{"compound": "Hg6S3Se2Te", "space_group": "P3m1", "method": "HISS", "calculated bandgap [eV]": 0.0}
{"compound": "ZnPtTi₄", "space_group": "#65", "system": "on the lattice of Hf4PtZn", "method": "TM", "density of states within about 0.2 eV of the Fermi energy [states/eV per atom]": 0.957}
{"compound": "Cd₂Si₂PSb₃", "space_group": "#5", "method": "PBEsol", "directionally averaged hole effective mass (harmonic mean) [m_0]": 0.089, "VRH shear modulus G [GPa]": 26.63, "Young's modulus (Voigt–Reuss–Hill average) [GPa]": 69.15, "Voigt-Reuss-Hill Poisson ratio ν_VRH": 0.298, "longitudinal acoustic velocity (polycrystalline average) [km s⁻¹]": 4.236}
{"compound": "Pt3TeS3Se2", "space_group": "Cm", "method": "r2SCAN+D3(BJ)", "density of states within about 0.2 eV of the Fermi energy [states/eV per atom]": 0.116}
{"compound": "IrV", "space_group": "#63", "method": "vdW-DF-C09", "formation enthalpy [eV/atom]": -0.5}
{"compound": "Ga₅P₃Sb₂", "space_group": "#160", "system": "+1% biaxial strain in the (11-20) plane", "method": "MS-PBEl", "calculated bandgap [eV]": 0.0}
{"compound": "Cd2Sn4Se5Te", "space_group": "P3m1", "system": "on the lattice of Pb2Sn4Se5Te", "method": "r2SCAN", "mean NN distance [angstrom]": 2.858, "average Cd-site bond length (6 nearest neighbors) [angstrom]": 3.028}
{"compound": "Ra3SrCa2Se3Te3", "space_group": "Cm", "method": "r2SCAN", "average high-frequency dielectric constant": 5.220, "long-wavelength index of refraction (isotropic average)": 2.285}
{"compound": "WCr₃Sb₈", "space_group": "#89", "method": "HSE06", "formation enthalpy [eV/atom]": 0.1}
{"compound": "GaZn₃", "space_group": "#2", "method": "PET-OMat-S (machine-learned potential)", "volume [Å^3/atom]": 16}
{"compound": "alpha-oxygen (O)", "method": "rVV10", "volume [Å^3/atom]": 17}
{"compound": "InLa₂N", "space_group": "#194", "method": "PBEsol", "formation enthalpy [eV/atom]": -0.9}